Task: estimate the r2SCAN result for rhombohedral P1 S3 Y3 (R3c, No. 161).
Answer: formation energy per atom -2.19 eV/atom

Q: What does phonons at Γ and the response to a field (r2SCAN+rVV10) give for orthorhombic S1 Sn1 (Ama2, No. 40) (temperature: 600, bands: hse06, carriers: holes, doping: 19)?
A: The static relative permittivity supplied to AMSET is 77.5 and the effective polar-optical-phonon (POP) energy is 31 meV.

Task: estimate the r2SCAN result for monoclinic Ag2 As4 Hg1 Se12 Tl2 Zn3 (C2, No. 5).
Answer: cell volume per atom 26.6 A^3/atom

Q: What does r2SCAN give for tetragonal Be1 Mg1 S4 Si1 (I4̄, No. 82)?
A: The reflectance at a wavelength of 58.4 nm from time-dependent density functional theory is 10.6 %, the reflectance at a wavelength of 30.4 nm from time-dependent density functional theory is 0.21 %, the TD-DFT optical penetration depth δp at λ = 58.4 nm is 19.4 nm and the TD-DFT optical penetration depth δp at λ = 30.4 nm is 354.2 nm.

Task: estimate the anisotropic Eliashberg theory in r2SCAN result for Zr3Nb3C (Fd-3m) (spin-orbit: if heavy).
Answer: superconducting transition temperature from anisotropic Eliashberg theory in r2SCAN, including any correction for spin-orbit coupling 15.7 K

Task: estimate the r2SCAN result for tetragonal Hg1 Mg2 (P4/nmm, No. 129).
Answer: net spin moment 0.00 μB/atom

Q: What does an independent-particle absorption spectrum (r2SCAN, shifted to HSE06's gap) give for orthorhombic O2 Ti1 (Pbcn, No. 60) (gap: HSE06, wavelength: 589, thickness: 500)?
A: The calculated energy of the absorption threshold above the fundamental gap is 0.18 eV, the n(589 nm) is 2.54 and the birefringence at 589 nm is 0.111.
Experiment gives O2 Ti1 (phase not stated) a refractive index of 2.58 and a size of the birefringence of 0.287 (single crystal).

Q: What does AMSET without the carriers' screening of phonons (r2SCAN's bands fitted to HSE06's, with spin-orbit coupling) give for AgGaO2 (Pna21)?
A: The relative contribution of polar optical phonons to electron scattering in the pure crystal at 900 K is 97 %, the best-to-worst-axis S²σ ratio at 900 K from AMSET, at the electron concentration that maximizes the best-axis S²σ is 1.2, the maximum n-type power factor along the best axis at 900 K (AMSET) is 3.4 μW/(cm K²), the electrical conductivity at an electron concentration of 10¹⁹ cm⁻³ and 900 K (AMSET) is 26 S/cm and the electron mobility at n = 10¹⁹ cm⁻³ and 900 K (AMSET) is 16 cm² V⁻¹ s⁻¹.

Q: What does r2SCAN+rVV10 give for the orthorhombic Ge1 S1 Se1 Sn1 (112) surface (Pmc2₁, No. 26)?
A: The γ_surf is 0.48 J/m².

Q: What does r2SCAN give for orthorhombic B1 Be2 Ga1 O5 (Imma, No. 74)?
A: The bulk elastic modulus is 200 GPa.

Task: estimate the r2SCAN+rVV10 result for (C2H6)(CH4)(HCl)2(PCl2F) (P1).
Answer: cell volume per atom 13.5 A^3/atom

Task: estimate the AMSET without the carriers' screening of phonons (r2SCAN's bands fitted to HSE06's, with spin-orbit coupling) result for Cu3TaTe4 (P-43m) (temperature: 600, bands: hse06, carriers: holes, doping: 19).
Answer: hole mobility at 600 K (AMSET) 195 cm² V⁻¹ s⁻¹, AMSET hole mobility along the second-best axis at 600 K 195 cm² V⁻¹ s⁻¹, Fröhlich scattering fraction for holes in the impurity-free crystal at 600 K 87 %, hole POP scattering rate at 600 K (undoped crystal) 14.6 per ps, μh (p = 10¹⁹ cm⁻³, 600 K, AMSET) 98 cm² V⁻¹ s⁻¹ and σ (p = 10¹⁹ cm⁻³, 600 K, AMSET) 157 S/cm